Calculated properties

Formula & System & Theory & Remark & Result \\
\hline
amorphous In-Ga-Zn-O (In:Ga:Zn = 5:1:3) & In atom (bonded to 6 O at 2.07 to 2.31 Å), defect-free, quenched sample 3 & r²SCAN with semicore states & such values missed their lab check, which had only other elements; a learned potential made the glass & quadrupole coupling C_Q of ¹¹⁵In 276 MHz \\
amorphous InGaZnO$_{4}$ with a low mass density of 5.24 g cm⁻³ & In atom (bonded to 4 O; to 5 O without the defect; 3.97 Å from the defect) at interstitial H (charge -1; as H on metal; nearest metals In at 1.7 Å, Ga at 2.7 Å, Zn at 3.0 Å, Zn at 3.3 Å and Ga at 3.5 Å) & DFT-r2SCAN & such values missed their lab check, which had only other elements; a learned potential made the glass; usually not the lowest form at this charge & quadrupole coupling C_Q of ¹¹⁵In -159 MHz; field-gradient asymmetry η 0.70 \\
amorphous In-Ga-Zn-O (In:Ga:Zn = 3:1:2) & In atom (bonded to 6 O; 3.45 Å from the defect) at interstitial H (charge -1; as a hydroxyl; nearest metals Zn at 2.3 Å, Zn at 2.5 Å, In at 2.6 Å, In at 2.6 Å and In at 2.9 Å) & HSE06 on r²SCAN geometries & such values missed their lab check, which had only other elements; a learned potential made the glass; it may ionize in a larger cell; metals trap two of the electrons, and in HSE06 such forms are almost never as stable as charge +1 & quadrupole coupling C_Q of ¹¹⁵In -200 MHz \\
amorphous In-Zn-O with In:Zn = 5:1 & In atom (bonded to 6 O; 2.88 Å from the defect) at interstitial H (charge -1; as a hydroxyl; nearest metals In at 2.6 Å, In at 2.7 Å, In at 2.8 Å, In at 2.9 Å and In at 2.9 Å) & LAK on r²SCAN geometries & such values missed their lab check, which had only other elements; a learned potential made the glass; it may ionize in a larger cell; metals trap two of the electrons, and in HSE06 such forms are almost never as stable as charge +1; includes a lasting rearrangement of the glass & quadrupole coupling C_Q of ¹¹⁵In 201 MHz \\
amorphous In-Ga-Zn oxide (In:Ga:Zn = 4:1:1) & In atom (bonded to 5 O at 2.08 to 2.17 Å) (the higher in coupling of 2 such), defect-free, quenched sample 2 & DFT-r2SCAN & such values missed their lab check, which had only other elements; a learned potential made the glass & quadrupole coupling C_Q of ¹¹⁵In 267 MHz; field-gradient asymmetry η 0.78 \\
am-In$_{2}$O$_{3}$ & In atom (bonded to 6 O at 2.19 to 2.32 Å), defect-free, quenched sample 4 & DFT-r2SCAN & such values missed their lab check, which had only other elements; a learned potential made the glass & quadrupole coupling C_Q of ¹¹⁵In 96 MHz; field-gradient asymmetry η 0.54 \\
amorphous In-Ga-Zn oxide (In:Ga:Zn = 1:3:2) & In atom (bonded to 6 O; 3.89 Å from the defect) at an O vacancy holding two H (charge +2; as one H on metal and a hydroxyl; the missing O was bonded to 2 In and 1 Ga; nearest metals Ga at 1.9 Å, In at 2.1 Å, In at 2.2 Å, Ga at 3.2 Å and Ga at 3.2 Å) & LAK on r²SCAN geometries & such values missed their lab check, which had only other elements; a learned potential made the glass & quadrupole coupling C_Q of ¹¹⁵In -262 MHz \\
amorphous In-Ga-Zn oxide (In:Ga:Zn = 10:1:1) & In atom (bonded to 6 O at 2.08 to 2.35 Å), defect-free, quenched sample 4 & r²SCAN with semicore states & such values missed their lab check, which had only other elements; a learned potential made the glass & quadrupole coupling C_Q of ¹¹⁵In -246 MHz \\
amorphous In-Ga-Zn-O (In:Ga:Zn = 4:2:3) & In atom (bonded to 5 O; 3.85 Å from the defect) at interstitial H (charge -1; as H on metal; nearest metals In at 1.9 Å, In at 2.1 Å, In at 3.0 Å, Zn at 3.3 Å and Ga at 3.6 Å) & HSE06 on r²SCAN geometries & such values missed their lab check, which had only other elements; a learned potential made the glass; usually not the lowest form at this charge; the sign means little, as η is near 1 & quadrupole coupling C_Q of ¹¹⁵In 90 MHz \\
amorphous In-Ga-Zn-O (In:Ga:Zn = 3:1:1) & In atom (bonded to 6 O; 2.58 Å from the defect) at interstitial H (charge -1; as a hydroxyl; nearest metals In at 2.6 Å, In at 2.6 Å, In at 3.2 Å, Ga at 3.3 Å and Zn at 3.7 Å) & LAK on r²SCAN geometries & such values missed their lab check, which had only other elements; a learned potential made the glass; metals trap two of the electrons, and in HSE06 such forms are almost never as stable as charge +1 & quadrupole coupling C_Q of ¹¹⁵In 300 MHz \\
amorphous In-Ga oxide (In:Ga = 1:5) & In atom (bonded to 6 O; 2.98 Å from the defect) at interstitial H (charge +1; as a hydroxyl; nearest metals Ga at 2.4 Å, Ga at 2.5 Å, In at 2.5 Å, Ga at 2.8 Å and Ga at 2.9 Å) & HSE06 on r²SCAN geometries & such values missed their lab check, which had only other elements; a learned potential made the glass & quadrupole coupling C_Q of ¹¹⁵In 293 MHz \\
amorphous In-Ga-O with In:Ga = 3:1 & In atom (bonded to 6 O; 3.50 Å from the defect) (the lower in coupling of 2 such) at an O vacancy holding two H (charge +2; as one H on metal and a hydroxyl; the missing O was bonded to 1 In and 2 Ga; nearest metals Ga at 1.7 Å, Ga at 2.2 Å, In at 2.4 Å, In at 3.2 Å and Ga at 3.4 Å) & DFT-r2SCAN & such values missed their lab check, which had only other elements; a learned potential made the glass; includes a lasting rearrangement of the glass & quadrupole coupling C_Q of ¹¹⁵In 242 MHz; field-gradient asymmetry η 0.06 \\
amorphous In-Ga-Zn oxide (In:Ga:Zn = 2:2:1) & In atom (bonded to 6 O; 3.86 Å from the defect) at interstitial H (charge +1; as a hydroxyl; nearest metals Ga at 2.4 Å, Ga at 2.4 Å, In at 2.9 Å, In at 3.1 Å and Ga at 3.1 Å) & HSE06 on r²SCAN geometries & such values missed their lab check, which had only other elements; a learned potential made the glass & quadrupole coupling C_Q of ¹¹⁵In 133 MHz \\
amorphous In-Ga-O with In:Ga = 1:1 & In atom (bonded to 6 O; 3.18 Å from the defect) at interstitial H (charge -1; as a hydroxyl; nearest metals Ga at 2.5 Å, In at 2.6 Å, In at 2.8 Å, In at 2.9 Å and In at 3.0 Å) & DFT-r2SCAN & such values missed their lab check, which had only other elements; a learned potential made the glass; metals trap two of the electrons, and in HSE06 such forms are almost never as stable as charge +1; includes a lasting rearrangement of the glass; the sign means little, as η is near 1 & quadrupole coupling C_Q of ¹¹⁵In 207 MHz; field-gradient asymmetry η 0.99 \\
amorphous In-Zn oxide (In:Zn = 1:2) & In atom (bonded to 5 O; to 6 O without the defect; 2.93 Å from the defect) at an O vacancy (charge 0; the missing O was bonded to 4 In; nearest metals In at 1.7 Å, In at 1.8 Å, In at 2.5 Å, Zn at 2.9 Å and In at 2.9 Å) & LAK on r²SCAN geometries & such values missed their lab check, which had only other elements; a learned potential made the glass; includes a lasting rearrangement of the glass & quadrupole coupling C_Q of ¹¹⁵In 204 MHz \\
amorphous In-Zn-O with In:Zn = 1:1 & In atom (bonded to 5 O; 2.73 Å from the defect) at interstitial H (charge +1; as a hydroxyl; nearest metals Zn at 2.4 Å, In at 2.5 Å, Zn at 2.6 Å, In at 2.6 Å and In at 2.7 Å) & LAK on r²SCAN geometries & such values missed their lab check, which had only other elements; a learned potential made the glass & quadrupole coupling C_Q of ¹¹⁵In 177 MHz \\
amorphous In-Ga-Zn-O (In:Ga:Zn = 1:1:2) & In atom (bonded to 6 O; 3.97 Å from the defect) at an O vacancy holding one H (charge +1; as H on metal; the missing O was bonded to 3 In and 1 Zn; nearest metals Zn at 1.9 Å, In at 2.2 Å, In at 2.3 Å, In at 2.7 Å and Zn at 3.6 Å) & LAK on r²SCAN geometries & such values missed their lab check, which had only other elements; a learned potential made the glass; includes a lasting rearrangement of the glass & quadrupole coupling C_Q of ¹¹⁵In -136 MHz \\
amorphous In-Zn-O with In:Zn = 1:3 & In atom (bonded to 5 O at 2.03 to 2.26 Å), defect-free, quenched sample 3 & r²SCAN with semicore states & such values missed their lab check, which had only other elements; a learned potential made the glass & quadrupole coupling C_Q of ¹¹⁵In -316 MHz \\